Simulation summary

Crystal	Case	Method	Remark	He ion energy at which the maximum energy transfer equals the threshold recoil energy [eV]	Ne ion energy at which the maximum energy transfer equals the threshold recoil energy [eV]	Ar ion energy at which the maximum energy transfer equals the threshold recoil energy [eV]	Kr ion energy at which the maximum energy transfer equals the threshold recoil energy [eV]	Xe ion energy at which the maximum energy transfer equals the threshold recoil energy [eV]	Minimum incident electron energy to transfer the threshold recoil energy [keV]
hydroxylated monoclinic HfO2(001), with 7.6 bridging OH per nm², then modified (OH replaced by F: 0.9 per nm²)	recoil ejection of F from the surface, kick along the outward normal to the F atom, which has 2 F-Hf bonds to the surface and lies 0.60 Å below the highest atom, 1.06 nm² cell at 0 K	r2SCAN molecular dynamics	not checked against measurements; the fragment may still share charge with the slab where its flight was stopped; from the kinematics of one elastic head-on hit from behind, so not a sputtering threshold	15.7	9.04	10.3	15.0	20.4	73.0